First-principles data

| Formula | Symmetry | Method | Elastic shear modulus [GPa] | Young's modulus [GPa] |
|---|---|---|---|---|
| orthorhombic Ti₂Ir₂PtZn | Cmmm, No. 65 | DFT (r2SCAN) | 84 | 223 |
| half-Heusler YAuSn | F-43m, No. 216 | DFT (r2SCAN) | 46 | 117 |